Simulation summary

1. FeCo (No. 65), +4.5% uniaxial strain along [100]: PBEsol theoretical energy gap 0.00 eV [expt.: unstrained FeCo (phase not stated): band gap = 0 eV (metallic, no gap)]
2. zuktamrurite (FeP$_{2}$), +4.5% biaxial strain in the (001) plane: r²SCAN theoretical energy gap 0.54 eV [expt.: unstrained FeP2 (C18, Pnnm): band gap = 0.4 eV]
3. tetragonal ZrOS (P4/nmm), +3% uniaxial strain along [110]: HSE06@PBE theoretical energy gap 1.89 eV
4. epsilon-SnAg$_{3}$ (No. 59): LDA theoretical energy gap 0.00 eV [expt.: band gap = 0 eV (a metal, no gap)]
5. Cd$_{2}$As$_{2}$O$_{7}$ (No. 12), on the lattice of Mg2As2O7: PBEsol theoretical energy gap 2.04 eV
6. ordered PbTi$_{0.5}$Hf$_{0.5}$O$_{3}$ (No. 107): mBJ theoretical energy gap 3.03 eV
7. ordered In$_{0.5}$Ga$_{0.5}$P$_{0.5}$As$_{0.5}$ (No. 25), -1.5% biaxial strain in the (001) plane: HSE06 theoretical energy gap 0.94 eV
8. AgCaGe (No. 189), +1.5% biaxial strain in the (0001) plane, other dimensions held: PBE theoretical energy gap 0.00 eV
9. VTi$_{4}$CN$_{4}$ (No. 71), +1.6% biaxial strain in the (001) plane: PBE theoretical energy gap 0.00 eV
10. Al2AsP (P-4m2), +3% uniaxial strain along [001], other dimensions held: PBE theoretical energy gap 1.17 eV
11. TlCsF$_{3}$ (No. 225), +0.8% biaxial strain in the (110) plane: AM05 theoretical energy gap 2.21 eV
12. CuPt-ordered Ga2AsSb (R3m): r2SCAN+D3(BJ) theoretical energy gap 0.00 eV [expt.: GaAs0.5Sb0.5 (alloy, F-43m): band gap = 0.81 eV]
13. Bi2Os2O7 (Fd-3m), -0.75% biaxial strain in the (001) plane: HSE06 theoretical energy gap 0.00 eV
14. Al$_{3}$PAs$_{2}$ (No. 119), on the lattice of Ga3PAs2: r2SCAN+rVV10 theoretical energy gap 1.72 eV
15. HfSnSi2O8 (Pm), +3% biaxial strain in the (001) plane: HSE06@PBE theoretical energy gap 4.17 eV
16. FeS$_{2}$ (No. 58), on the lattice of FeSe2: HSE03 theoretical energy gap 2.04 eV
17. MgLaScO4 (I4mm): WC theoretical energy gap 2.74 eV
18. Ru3Co2Ni (P4/mmm), on the lattice of Fe3Co2Ni: PBE theoretical energy gap 0.00 eV
19. ordered PtNiSi$_{0.5}$Ge$_{1.5}$ (No. 6), +3.6% uniaxial strain along [010]: rSCAN theoretical energy gap 0.00 eV
20. ordered Sc$_{0.5}$In$_{0.25}$Al$_{0.25}$N (No. 10): r²SCAN theoretical energy gap 1.84 eV
21. InS (No. 12), +1% biaxial strain in the (001) plane, other dimensions held: revPBE+D3(BJ) theoretical energy gap 0.55 eV [expt.: unstrained InS (β, orthorhombic, Pnnm): band gap = 2.07 eV (indirect)]
22. ordered Ta$_{0.5}$Nb$_{0.5}$N (No. 187), +2% biaxial strain in the (0001) plane, other dimensions held: PBE theoretical energy gap 0.00 eV
23. GaIn$_{5}$N$_{6}$ (No. 156): B3LYP theoretical energy gap 1.14 eV
24. Ta$_{2}$SnMnO$_{8}$ (No. 12), spins alternating (110) planes: HSE06 theoretical energy gap 3.10 eV